With r²SCAN, we obtain for a dilute H solute in V5Ga2C3 (R-3m) a heat of solution of hydrogen on the carbon sublattice of 0.15 eV, an E_sol(H_C) at the solubility limit of 0.37 eV and a relaxation volume of H on the C site of -2.0 Å³.
With r²SCAN, we obtain for Y2ZrN3 (P-3m1) a ρ of 6.33 g/cc, an energy relative to competing phases of 6 meV/atom, an atomisation energy per atom of 6.69 eV atom⁻¹ and a total density of states (TDOS) at EF of 0.18 per eV per atom.
With r²SCAN, we obtain for Y4As3 (I-43d) a ρ of 5.80 g/cc, an energy relative to competing phases of 108 meV/atom, an atomisation energy per atom of 5.03 eV atom⁻¹ and a total density of states (TDOS) at EF of 0.86 per eV per atom.
Calculations on Mg3 Pt1 (P6₃cm) with r²SCAN yield a shear elastic modulus of 28 GPa and a modulus of elasticity of 75 GPa.
Calculations on V4Mo3Al (P4/mmm) with r²SCAN yield a root mean square Fermi velocity of 4.05 10⁵ m/s, an a-axis plasma energy ħω_p of 3.56 eV, an unscreened plasma frequency along b of 3.56 eV and a ħω_p,c of 4.81 eV.
Calculations on As32 Be16 Ge15 Zr1 (P4̄) with r²SCAN yield a net spin moment of 0.0 μB/atom.
Calculations on FeCoSi (Pnma) with r²SCAN yield a ρ of 7.17 g/cc, an energy relative to competing phases of 128 meV/atom, an atomisation energy per atom of 4.95 eV atom⁻¹ and a total density of states (TDOS) at EF of 0.64 per eV per atom.
With an optimally tuned hybrid with spin-orbit coupling, we obtain for β-Ga₂Se₃ a theoretical band-gap energy of 2.5 eV. Experiment gives it a band gap of 2.04 eV (β, 77 K, indirect, electroabsorption).
With r2SCAN+rVV10, we obtain for As4 Mg2 Si1 Sn1 (I4̄) a Wulff shape elongation of 1, an equilibrium crystal shape (ECS) flatness of 1.05, a dominant facet family's share of the equilibrium crystal shape (ECS) area of 35 %, an average surface energy of the equilibrium crystal shape of 0.839 J/m², a formation energy at a particle size of 5 nm of -0.235 eV atom⁻¹ and an equilibrium crystal shape (ECS) sphericity Ψ of 0.94.
With r2SCAN, with the LDA for the positron, we obtain for osarsite (OsAsS) (P2₁/c) a bulk positron lifetime of 162 ps.
Calculations on Co1 Fe12 Ge3 (Pm3̄m) with r²SCAN yield a formation energy of the most stable exchange antisite pair of -0.42 eV.
Calculations on ordered Ga₀.₂₅Al₀.₇₅N (Pm) with r²SCAN yield an Eb (hydrogenic donor) of 60.3 meV, an aB* of a hydrogen-like donor of 13.9 Å and an effective static dielectric constant seen by a point charge of 8.5.
With r²SCAN, we obtain for an As1 Sc4 Se4(001) slab (I4/m) (remark: on (001), N next to Sc, H to As and Sc) a r2SCAN E_act for NH₃_ads dissociation of 1.41 eV, a DFT-r2SCAN reaction barrier for NH₃ dissociation starting from the free molecule and clean surface of 0.32 eV and a transition-state energy ETS for dissociative adsorption of NH₃ (r²SCAN) of 0.318 eV.
Calculations on Cu1 Ge3 V12 (Pmmm) with r²SCAN yield a volume per atom of 13 Å³ per atom.
With r²SCAN, we obtain for an As4 Nb5(120) slab (I4/m) a WF of 4.0 eV.
With HSE, we obtain for Ge1 O4 Ti1 (Cmcm) a theoretical band-gap energy of 3.1 eV.
Calculations on a Po dopant on a Bi site in Bi2 Ge1 O5 (Cmc2₁) with the study of a defect in HSE06 (with r2SCAN+rVV10's lattice and size correction) yield a defect acceptor charge transition level (CTL) relative to EV from the HSE06 hybrid functional of 3.50 eV, a min(ET − EV, EC − ET) for the deepest defect level in HSE06 of 0.29 eV and a dopant donor level below the CBM (HSE06) of 0.29 eV.
Calculations on a C15 HfNi₂(311) slab (spin-restricted) with GGA-PBEsol yield a WF of 4.3 eV.
With r²SCAN, we obtain for Nb1 O48 Rh16 W7 (Fmmm) a net spin moment of 0.0 μB/atom.
With r²SCAN, we obtain for Mn (I4̄3m) a formation energy per atom of 0.1 eV atom⁻¹. Measurements on Mn (β, P4332) find a formation enthalpy of 2 kJ/mol (298 K).
Calculations on Ca4 O9 Ta2 (P3̄c1) with HSE yield a formation energy per atom of -3.1 eV atom⁻¹.
With r²SCAN, we obtain for Y7Cu3Te12 (P1) a formation energy per atom of -1.3 eV atom⁻¹.
With r2SCAN+rVV10, we obtain for Ag2 Cd1 S1 Sn1 Te3 (P1) a net spin moment of 0.0 μB/atom.
Calculations on Li4 N6 Si2 Sr3 (C2/m) with r2SCAN+rVV10 yield a volume per atom of 12 Å³ per atom.